Calculated properties

transition state of the gas-phase ligand exchange Pt(CH3)3Cp + AlCl3 → Pt(CH3)3Cl + AlCpCl2, elementary reaction 1 of 2 in the spin-singlet route by ωB97X-D3(BJ) => imaginary frequency magnitude 78 cm^-1, sum of Hirshfeld charges on the atoms of the first reactant 0.37 e
tungsten vacancy on Si-terminated C11b WSi2(112), as-cleaved surface cell kept, top atoms shifted to the lowest minimum found by DFT-PBEsol (remark: the same calculation in r2SCAN missed its lab check on pure metals' adatoms; its lowest form is Si vacancy plus W vacancy plus Si adatom; a lower path may exist; may depend on the cell's size; this form of the face wouldn't be stable in equilibrium) => energy barrier to migration parallel to [11-1] 4.43 eV, E_m along [11-1] (from the lowest metastable state on the path) 4.04 eV, hopping barrier across [11-1] 4.35 eV, migration barrier across [11-1] relative to the lowest metastable state on the path 3.95 eV
α-quartz SiO2(10-10) with 7.6 vicinal silanols per nm², recoil ejection of Si(OH) from the surface, Si(OH) with 3 Si-O bonds to the surface given a translational kick straight out along the normal, its Si starting 1.35 Å under the highest atom, in a 1.31 nm² cell at 0 K by DFT (r2SCAN) (remark: not checked against measurements) => unrelaxed removal energy of neutral Si(OH) (all atoms fixed) 16.47 eV
cobalt disilicide (space group #225), O at an interstitial site, additional low-energy O_i geometry, neighbours Si ×2 and Co ×2, nearest pristine-lattice Si site at 1.33 Å by r²SCAN+rVV10 on rescaled r²SCAN geometries (remark: not checked against measurements) => energy relative to r2SCAN's most stable site (O next to 2 Si, host Co displaced off the lattice sites), without zero-point energy 0.05 eV
amorphous GeSe2, reaction Se-Se + H2 → Se-H + H-Se of one molecule with one Se-Se bond, at one 2.31 Å bond picked for a low transition state and for a low product, with the attacked Se bonded to 1 Se and 1 Ge, and the leaving Se to 1 Se and 1 Ge at an angle of 100° to the bond by r²SCAN on r²SCAN+rVV10 geometries (remark: not checked against measurements; a learned potential made the glass) => encounter complex energy relative to the infinitely separated molecule and glass -0.02 eV
diffusion of boron along the Σ3 (111)[1-10] symmetrical tilt grain boundary in face-centered cubic copper by DFT (r2SCAN) (remark: this method missed its lab check) => relative energy of substitutional B, referenced to the most stable B state there 0.10 eV, energy of interstitial B above the most favourable B configuration there 0.00 eV
a-InZnO (In:Zn = 1:1), Zn atom (bonded to 4 O; 3.80 Å from the defect) at an O vacancy holding one H (charge +1; as H on metal; the missing O was bonded to 1 In and 3 Zn; nearest metals In at 1.8 Å, Zn at 2.1 Å, Zn at 2.3 Å, Zn at 3.1 Å and Zn at 3.3 Å) by HSE06 on r²SCAN geometries (remark: such values missed their lab check; a learned potential made the glass; includes a lasting rearrangement of the glass) => ⁶⁷Zn NMR quadrupolar coupling parameter C_Q 35.1 MHz
a-InGaO (In:Ga = 1:1), Ga atom (neighbours O at 1.84, 1.84 and 1.91 Å; H at 1.61 Å; nearest metal Ga at 3.20 Å; 1.61 Å from the defect) at an O vacancy holding one H (charge 0; as H on metal; the missing O was bonded to 1 In and 2 Ga; nearest metals Ga at 1.8 Å, In at 2.1 Å, Ga at 2.8 Å, In at 3.5 Å and Ga at 3.7 Å) by HSE06 on r²SCAN geometries (remark: a learned potential made the glass; it may ionize in a larger cell; this form is never the stable one in HSE06) => site-projected s spin magnetisation (PAW sphere) 0.002 electrons, p contribution to the atom's net spin in its projector augmented-wave (PAW) sphere 0.007 electrons, local d spin magnetization in the PAW sphere 0.000 electrons
a-InZnO (In:Zn = 5:1), In atom (bonded to 5 O; 3.28 Å from the defect) at interstitial H (charge +1; as a hydroxyl; nearest metals In at 2.6 Å, In at 2.8 Å, In at 2.9 Å, In at 2.9 Å and In at 3.1 Å) by DFT (r2SCAN) (remark: such values missed their lab check, which had only other elements; a learned potential made the glass) => nuclear quadrupole interaction constant C_Q(¹¹⁵In) 322 MHz, quadrupolar asymmetry parameter η_Q 0.39
silicon substituted on a Ti site at the CSL interface between C54-type TiSi2(001) and N-terminated TiN(111), antisite density one per 1.38 nm², 7:19 coincidence cell, 4.2° rotation, TiN strained by -3.1% and -3.6%, cell setting with a shortest and c longest by DFT (r2SCAN) (remark: this method missed its lab check; an idealized interface, with no sites tried inside the TiN; may depend strongly on the coverage; the fracture surfaces are metastable; the host has moments that may be an artifact; the conductor would break within itself first) => per-antisite change in the ideal work of separation (Rice–Wang), TiN fracture surface, negative if embrittling -3.59 eV, ΔW_sep per area (antisite on the TiN fracture surface) -0.42 J/m^2
GaAl7N8 (space group Cm), Nb on Al's site, an ordered alloy, on the 4b site with 4 N neighbours at a mean 1.89 Å by DFT (r2SCAN) => Nb–N nearest-neighbour bond length for charge +1 1.98 Å, off-centre displacement of the Nb atom at charge +1 0.14 Å, Nb–N nearest-neighbour bond length for charge 0 2.06 Å, off-centre displacement of the Nb atom at charge 0 0.26 Å, Nb–N nearest-neighbour bond length for charge -1 2.07 Å, off-centre displacement of the Nb atom at charge -1 0.19 Å
monoclinic hafnia (space group #14), Ti-In pair (Ti_{Hf}–In_{Hf}), charge 0, spin 1/2, about C1 symmetry, nucleus: O with 1 Ti at 1.89 Å and 2 Hf at 2.15 to 2.19 Å, 2.59 Å from the atom with the most spin by DD-PBE0 on HSE06 geometries (remark: a lower, rearranged state exists) => ¹⁷O Fermi contact term -14.4 MHz, ¹⁷O dipolar hyperfine coupling T (A∥ = a_iso + 2T) -13.6 MHz, eQV_zz/h at the ¹⁷O nucleus -2.03 MHz, Voronoi atomic spin population ρ 0.081 electrons